compound; system; theory; remark; result
a-In-Zn-O (cation ratio In:Zn = 1:2); "Zn atom (bonded to 4 O; 3.28 Å from the defect) at interstitial H (charge -1; as a hydroxyl; nearest metals Zn at 2.2 Å, Zn at 2.4 Å, Zn at 2.5 Å, In at 2.7 Å and In at 2.7 Å)"; HSE06 on r2SCAN geometries; "such values missed their lab check; a learned potential made the glass; metals trap two of the electrons, and in HSE06 such forms are almost never as stable as charge +1; includes a lasting rearrangement of the glass"; ⁶⁷Zn quadrupolar coupling constant C_Q -14.6 MHz
a-InGaZnO (In:Ga:Zn = 5:1:3); "Zn atom (bonded to 3 O; to 4 O without the defect; 2.59 Å from the defect) at an O vacancy (charge 0; the missing O was bonded to 2 In, 1 Ga and 1 Zn; nearest metals In at 1.7 Å, In at 1.9 Å, Zn at 2.6 Å, Ga at 3.2 Å and Ga at 3.3 Å)"; LAK on r2SCAN geometries; "such values missed their lab check; a learned potential made the glass"; ⁶⁷Zn quadrupolar coupling constant C_Q 57.8 MHz
a-In-Zn-O (cation ratio In:Zn = 2:1); Zn atom (bonded to 5 O at 2.00 to 2.11 Å), defect-free, quenched sample 6; LAK on r2SCAN geometries; "such values missed their lab check; a learned potential made the glass"; ⁶⁷Zn quadrupolar coupling constant C_Q 12.0 MHz
a-InGaZnO (In:Ga:Zn = 5:1:6); "Zn atom (bonded to 4 O; 3.50 Å from the defect) at an O vacancy (charge 0; the missing O was bonded to 3 In; nearest metals In at 1.5 Å, In at 2.2 Å, In at 2.6 Å, In at 3.5 Å and Zn at 3.5 Å)"; HSE06 on r2SCAN geometries; "such values missed their lab check; a learned potential made the glass; includes a lasting rearrangement of the glass"; ⁶⁷Zn quadrupolar coupling constant C_Q 16.2 MHz
a-InGaZnO (In:Ga:Zn = 3:2:1); "Zn atom (bonded to 4 O; 2.57 Å from the defect) at an O vacancy (charge +2; the missing O was bonded to 1 In, 1 Ga and 1 Zn; nearest metals Ga at 2.2 Å, In at 2.5 Å, Zn at 2.6 Å, In at 3.1 Å and Ga at 3.5 Å)"; LAK on r2SCAN geometries; "such values missed their lab check; a learned potential made the glass; the sign means little, as η is near 1"; ⁶⁷Zn quadrupolar coupling constant C_Q 23.8 MHz
a-InGaZnO (In:Ga:Zn = 2:1:3); "Zn atom (bonded to 5 O; 3.39 Å from the defect) at an O vacancy holding one H (charge +1; as H on metal; the missing O was bonded to 2 In and 1 Ga; nearest metals In at 2.1 Å, In at 2.3 Å, Ga at 2.7 Å, Zn at 3.0 Å and Ga at 3.2 Å)"; LAK on r2SCAN geometries; "such values missed their lab check; a learned potential made the glass; includes a lasting rearrangement of the glass"; ⁶⁷Zn quadrupolar coupling constant C_Q 11.1 MHz
a-Ga-Zn-O (cation ratio Ga:Zn = 2:1); "Zn atom (bonded to 4 O; 3.92 Å from the defect) at an O vacancy (charge 0; the missing O was bonded to 2 Ga and 1 Zn; nearest metals Zn at 1.5 Å, Ga at 1.6 Å, Ga at 1.8 Å, Ga at 3.1 Å and Ga at 3.3 Å)"; r2SCAN; "such values missed their lab check; a learned potential made the glass"; "⁶⁷Zn quadrupolar coupling constant C_Q 24.1 MHz; quadrupole asymmetry parameter η 0.39"
a-InGaZnO (In:Ga:Zn = 1:1:4); "Zn atom (bonded to 4 O; 3.76 Å from the defect) at interstitial H (charge -1; as a hydroxyl; nearest metals Zn at 2.3 Å, Zn at 2.5 Å, Zn at 2.5 Å, Zn at 2.6 Å and Ga at 2.9 Å)"; r2SCAN; "such values missed their lab check; a learned potential made the glass; it may ionize in a larger cell; metals trap two of the electrons, and in HSE06 such forms are almost never as stable as charge +1; includes a lasting rearrangement of the glass"; "⁶⁷Zn quadrupolar coupling constant C_Q -20.4 MHz; quadrupole asymmetry parameter η 0.79"
a-Ga-Zn-O (cation ratio Ga:Zn = 1:2); "Zn atom (bonded to 4 O; 3.26 Å from the defect) at an O vacancy holding one H (charge +1; as H on metal; the missing O was bonded to 1 Ga and 2 Zn; nearest metals Ga at 1.8 Å, Zn at 1.9 Å, Zn at 2.4 Å, Zn at 3.3 Å and Zn at 3.4 Å)"; HSE06 on r2SCAN geometries; "such values missed their lab check; a learned potential made the glass"; ⁶⁷Zn quadrupolar coupling constant C_Q 16.5 MHz
a-InGaZnO (In:Ga:Zn = 3:1:1); Zn atom (bonded to 4 O at 1.93 to 2.00 Å), defect-free, quenched sample 6; LAK on r2SCAN geometries; "such values missed their lab check; a learned potential made the glass"; ⁶⁷Zn quadrupolar coupling constant C_Q -5.8 MHz
amorphous Ga-Zn oxide (Ga:Zn = 1:1); Zn atom (bonded to 3 O at 1.86 to 2.09 Å), defect-free, quenched sample 6; r2SCAN with semicore states; "such values missed their lab check; a learned potential made the glass"; ⁶⁷Zn quadrupolar coupling constant C_Q 48.8 MHz
amorphous In-Ga-Zn oxide (In:Ga:Zn = 1:3:6); "Zn atom (bonded to 4 O; 3.32 Å from the defect) at an O vacancy holding one H (charge +1; as H on metal; the missing O was bonded to 1 Ga and 2 Zn; nearest metals Zn at 1.8 Å, Ga at 1.8 Å, Ga at 2.8 Å, Zn at 2.9 Å and Zn at 3.4 Å)"; r2SCAN; "such values missed their lab check; a learned potential made the glass"; "⁶⁷Zn quadrupolar coupling constant C_Q 18.0 MHz; quadrupole asymmetry parameter η 0.30"
a-InGaZnO (In:Ga:Zn = 2:3:1); "Zn atom (bonded to 4 O; 3.43 Å from the defect) at an O vacancy with one H 2.5 Å away (charge -1; as H on metal; the missing O was bonded to 2 Ga and 1 Zn; the metals nearest to the vacant site are Ga at 1.4 Å, Zn at 1.6 Å, Ga at 2.9 Å, Ga at 3.4 Å and Zn at 3.4 Å)"; HSE06 on r2SCAN geometries; "such values missed their lab check; a learned potential made the glass; metals trap two of the electrons, and in HSE06 such forms are almost never as stable as charge +1; the sign means little, as η is near 1"; ⁶⁷Zn quadrupolar coupling constant C_Q 21.7 MHz
a-InGaZnO (In:Ga:Zn = 2:1:1); "Zn atom (neighbours O at 1.94, 1.97, 2.01 and 2.17 Å; H at 1.85 Å; nearest metal Zn at 2.91 Å; 1.85 Å from the defect) at an O vacancy with one H 2.6 Å away (charge -1; as H on metal; the missing O was bonded to 1 In, 1 Ga and 2 Zn; the metals nearest to the vacant site are Ga at 1.6 Å, In at 1.7 Å, Zn at 2.2 Å, Zn at 2.3 Å and Zn at 3.6 Å)"; LAK on r2SCAN geometries; "such values missed their lab check; a learned potential made the glass; metals trap two of the electrons, and in HSE06 such forms are almost never as stable as charge +1"; "⁶⁷Zn quadrupolar coupling constant C_Q 20.7 MHz; quadrupole asymmetry parameter η 0.79"
amorphous In-Zn oxide (In:Zn = 1:3); "Zn atom (bonded to 3 O and 1 H; to 4 O without the defect; 1.93 Å from the defect) at an O vacancy holding two H (charge 0; as two H on metals; the missing O was bonded to 1 In and 3 Zn; nearest metals In at 2.0 Å, Zn at 2.1 Å, Zn at 2.1 Å, Zn at 2.3 Å and In at 3.3 Å)"; HSE06 on r2SCAN geometries; "such values missed their lab check; a learned potential made the glass"; ⁶⁷Zn quadrupolar coupling constant C_Q 29.5 MHz
a-InGaZnO (In:Ga:Zn = 3:1:2); "Zn atom (bonded to 4 O; 2.73 Å from the defect) at an O vacancy (charge +2; the missing O was bonded to 2 In and 1 Zn; nearest metals Zn at 2.2 Å, In at 2.3 Å, In at 2.4 Å, Zn at 2.7 Å and In at 3.0 Å)"; HSE06 on r2SCAN geometries; "such values missed their lab check; a learned potential made the glass; includes a lasting rearrangement of the glass; the sign means little, as η is near 1"; ⁶⁷Zn quadrupolar coupling constant C_Q -13.6 MHz
a-Ga-Zn-O (cation ratio Ga:Zn = 1:5); "Zn atom (neighbours O at 1.92, 1.95 and 1.96 Å; H at 1.57 Å; nearest metal Zn at 2.93 Å; 1.57 Å from the defect) at interstitial H (charge -1; as H on metal; nearest metals Zn at 1.6 Å, Zn at 1.7 Å, Zn at 2.8 Å, Zn at 3.1 Å and Zn at 3.2 Å)"; HSE06 on r2SCAN geometries; "such values missed their lab check; a learned potential made the glass; usually not the lowest form at this charge; includes a lasting rearrangement of the glass"; "⁶⁷Zn quadrupolar coupling constant C_Q -15.0 MHz; quadrupole asymmetry parameter η 0.37"
amorphous In-Zn oxide (In:Zn = 1:5); "Zn atom (bonded to 4 O; 3.70 Å from the defect) (the higher in coupling of 2 such) at an O vacancy with one H 2.3 Å away (charge -1; as H on metal; the missing O was bonded to 1 In and 4 Zn; the metals nearest to the vacant site are Zn at 1.5 Å, Zn at 1.7 Å, Zn at 2.0 Å, Zn at 2.4 Å and In at 2.4 Å)"; LAK on r2SCAN geometries; "such values missed their lab check; a learned potential made the glass; it may ionize in a larger cell; metals trap two of the electrons, and in HSE06 such forms are almost never as stable as charge +1"; ⁶⁷Zn quadrupolar coupling constant C_Q 23.6 MHz
InGaZnO4 (amorphous, low density, 5.24 g/cm³); "Zn atom (bonded to 4 O; 3.06 Å from the defect) at an O vacancy with one H 2.5 Å away (charge -1; as H on metal; the missing O was bonded to 2 In and 2 Zn; the metals nearest to the vacant site are In at 1.7 Å, Zn at 1.8 Å, In at 2.1 Å, Zn at 2.3 Å and Ga at 3.4 Å)"; LAK on r2SCAN geometries; "such values missed their lab check; a learned potential made the glass; it may ionize in a larger cell; metals trap two of the electrons, and in HSE06 such forms are almost never as stable as charge +1"; ⁶⁷Zn quadrupolar coupling constant C_Q -10.9 MHz
a-InGaZnO (In:Ga:Zn = 1:4:1); Zn atom (bonded to 5 O at 1.94 to 2.39 Å), defect-free, quenched sample 8; r2SCAN with semicore states; "such values missed their lab check; a learned potential made the glass"; ⁶⁷Zn quadrupolar coupling constant C_Q -18.5 MHz
a-In-Zn-O (cation ratio In:Zn = 5:1); "Zn atom (neighbours O at 2.02, 2.03, 2.05, 2.08 and 2.12 Å; nearest metal Zn at 2.92 Å; 3.69 Å from the defect) at interstitial H (charge +1; as a hydroxyl; nearest metals In at 2.7 Å, Zn at 2.7 Å, In at 2.8 Å, In at 2.9 Å and In at 3.2 Å)"; LAK on r2SCAN geometries; "such values missed their lab check; a learned potential made the glass; includes a lasting rearrangement of the glass"; "⁶⁷Zn quadrupolar coupling constant C_Q 20.2 MHz; quadrupole asymmetry parameter η 0.27"
amorphous In-Ga-Zn oxide (In:Ga:Zn = 4:1:1); "Zn atom (bonded to 4 O; 2.74 Å from the defect) at an O vacancy (charge +2; the missing O was bonded to 3 In and 1 Ga; nearest metals Ga at 2.3 Å, In at 2.6 Å, In at 2.6 Å, In at 2.6 Å and Zn at 2.7 Å)"; HSE06 on r2SCAN geometries; "such values missed their lab check; a learned potential made the glass"; ⁶⁷Zn quadrupolar coupling constant C_Q -14.5 MHz
a-InGaZnO (In:Ga:Zn = 1:3:2); "Zn atom (bonded to 5 O; 3.60 Å from the defect) at an O vacancy with one H 3.9 Å away (charge -1; as H on metal; the missing O was bonded to 2 Ga and 1 Zn; the metals nearest to the vacant site are Zn at 1.2 Å, Ga at 1.8 Å, Ga at 2.2 Å, Zn at 3.1 Å and Zn at 3.6 Å)"; LAK on r2SCAN geometries; "such values missed their lab check; a learned potential made the glass; metals trap two of the electrons, and in HSE06 such forms are almost never as stable as charge +1; includes a lasting rearrangement of the glass; the sign means little, as η is near 1"; ⁶⁷Zn quadrupolar coupling constant C_Q -14.0 MHz